First-principles data

r²SCAN+rVV10 gives CsScO2 (P63/mmc) a density of 5.47 g cm⁻³, a formation energy ΔEcp relative to the most competing phases of 77 meV per atom and a cohesive energy of 5.56 eV per atom.
r2SCAN predicts that Na2KPO4 (I-42m) has a ΔHf of -2.38 eV per atom.
r2SCAN gives ThGeP2O8 (Pc) (no spin) a density of 5.28 g cm⁻³ and a cohesive energy of 5.94 eV per atom.
r²SCAN+rVV10 predicts that InAlS3 (Pnma) (species: H2O) has a −ΔE_rxn for H2O uptake of 1.55 eV per molecule and a first-step gravimetric H2O capacity of 11.4 %.